Within r2SCAN+rVV10, C22H30MnN12O8 (P-1) is found to have an occupation n_2p per N atom of 3.0, a N 2p-band center vs. VBM (occupied states) of -5.58 eV, an occupation n_1s per H atom of 0.5 and a H 1s-band center vs. VBM (occupied states) of -7.11 eV.
Ca3Pt7Au2 (R-3m) was studied in r²SCAN, where its occupation n_5d per Pt atom equals 9.1, its occupied Pt 5d band centre relative to EF equals -3.24 eV, its occupation n_5d per Au atom equals 9.7 and its occupied Au 5d band centre relative to EF equals -4.64 eV.
Within r2SCAN+rVV10, CsNiS (C2/m) is found to have an occupation n_5p per Cs atom of 6.0, an occupied Cs 5p band centre relative to EF of -9.88 eV, an occupation n_3d per Ni atom of 8.9, an occupied Ni 3d band centre relative to EF of -1.55 eV, an occupation n_3p per S atom of 5.0 and an occupied S 3p band centre relative to EF of -4.32 eV.
Within r2SCAN+rVV10, C12H12GdNaO12 (C222_1) is found to have an occupation n_5d per Gd atom of 1.2, a Gd 5d-band center vs. VBM (occupied states) of -4.07 eV, an occupation n_4f per Gd atom of 7.1, a Gd 4f-band center vs. VBM (occupied states) of -2.66 eV, an occupation n_1s per H atom of 0.5 and a H 1s-band center vs. VBM (occupied states) of -5.87 eV.
Within r²SCAN, Y4ZrP5 (I4/mmm) is found to have an occupation n_4d per Y atom of 2.0, an occupation n_4d per Zr atom of 2.8, an occupation n_3p per P atom of 4.0 and an occupied P 3p band centre relative to EF of -2.91 eV.
Within r²SCAN, La2CuSi3 (Fmmm) is found to have an occupation n_5d per La atom of 2.3, an occupied La 5d band centre relative to EF of -2.26 eV, an occupation n_4f per La atom of 0.1, an occupied La 4f band centre relative to EF of -2.04 eV, an occupation n_3d per Cu atom of 9.7 and an occupied Cu 3d band centre relative to EF of -3.67 eV.
niobium dioxyfluoride (P2_12_12_1) was studied in r²SCAN, where its occupation n_4d per Nb atom equals 2.4, its Nb 4d-band center vs. VBM (occupied states) equals -3.40 eV, its occupation n_2p per O atom equals 4.7, its O 2p-band center vs. VBM (occupied states) equals -1.93 eV, its occupation n_2p per F atom equals 5.6 and its F 2p-band center vs. VBM (occupied states) equals -3.20 eV.
C13H10O5 (P-1) was studied in r2SCAN+rVV10, where its occupation n_2p per C atom equals 2.6, its C 2p-band center vs. VBM (occupied states) equals -5.01 eV, its occupation n_1s per H atom equals 0.6, its H 1s-band center vs. VBM (occupied states) equals -5.58 eV, its occupation n_2p per O atom equals 4.5 and its O 2p-band center vs. VBM (occupied states) equals -3.82 eV.
Within r2SCAN+rVV10, vanadium pentafluoride (P2_1) is found to have an occupation n_3d per V atom of 2.6, a V 3d-band center vs. VBM (occupied states) of -3.36 eV, an occupation n_2p per F atom of 5.4 and a F 2p-band center vs. VBM (occupied states) of -1.78 eV.
Zr2Cu4GaAl (P-3m1) was studied in r²SCAN, where its occupation n_4d per Zr atom equals 3.2, its occupied Zr 4d band centre relative to EF equals -2.38 eV, its occupation n_3d per Cu atom equals 9.6, its occupied Cu 3d band centre relative to EF equals -3.68 eV, its occupation n_4s per Ga atom equals 1.2 and its occupied Ga 4s band centre relative to EF equals -7.10 eV.
Within r2SCAN+U, CaZnVF6 (P-31c) is found to have an occupation n_3d per Zn atom of 10, a Zn 3d-band center vs. VBM (occupied states) of -6.63 eV, an occupation n_3d per V atom of 3.4, a V 3d-band center vs. VBM (occupied states) of -0.72 eV, an occupation n_2p per F atom of 5.7 and a F 2p-band center vs. VBM (occupied states) of -6.31 eV.
Within r2SCAN+rVV10, C9H12O3S (P2_1) is found to have an occupation n_2p per C atom of 2.8, a C 2p-band center vs. VBM (occupied states) of -4.89 eV, an occupation n_1s per H atom of 0.7, a H 1s-band center vs. VBM (occupied states) of -5.32 eV, an occupation n_2p per O atom of 4.6 and an O 2p-band center vs. VBM (occupied states) of -4.07 eV.
Within r2SCAN+rVV10, La6Ge2PN (P2_1/c) is found to have an occupation n_4p per Ge atom of 3.0, an occupied Ge 4p band centre relative to EF of -1.59 eV, an occupation n_3p per P atom of 3.7, an occupied P 3p band centre relative to EF of -2.53 eV, an occupation n_2p per N atom of 3.9 and an occupied N 2p band centre relative to EF of -2.96 eV.
NbV5(PO4)6 (P1) was studied in r2SCAN+U, where its occupation n_2p per O atom equals 5.0 and its O 2p-band center vs. VBM (occupied states) equals -5.26 eV.
Tl2NpSnS4 (P2/m) was studied in r2SCAN+rVV10, where its occupation n_6s per Tl atom equals 1.9, its Tl 6s-band center vs. VBM (occupied states) equals -5.12 eV, its occupation n_6p per Tl atom equals 0.9, its occupation n_6d per Np atom equals 2.3, its occupation n_5f per Np atom equals 3.9 and its Np 5f-band center vs. VBM (occupied states) equals -1.61 eV.
AlAsSe3 (C2/m) was studied in r2SCAN+rVV10, where its occupation n_3p per Al atom equals 1.7, its occupation n_4s per As atom equals 1.8, its As 4s-band center vs. VBM (occupied states) equals -10.70 eV, its occupation n_4p per As atom equals 2.9, its occupation n_4p per Se atom equals 4.4 and its Se 4p-band center vs. VBM (occupied states) equals -2.61 eV.